Formula & Symmetry & Case & Theory & Remark & Result \\
\hline
trigonal Mg$_2$ZnO$_3$ (10-12) & P-3m1, #164 & top layer Mg$_2$ZnO$_3$, then Mg$_2$ZnO$_3$, from the bulk band edges & HSE06 & - & VBM depth below vacuum 6.03 eV \\
Ga27As26N & P1 & N on Ga's site, site 1a at 0.26 0.52 0.93 & r2SCAN with HSE06 band edges & further charges may be stable & N$_{unpaired}$ (q = +1) 1; N$_{unpaired}$ (q = 0) 0.00; N$_{unpaired}$ (q = -1) 1; N$_{unpaired}$ (q = -2) 0.00 \\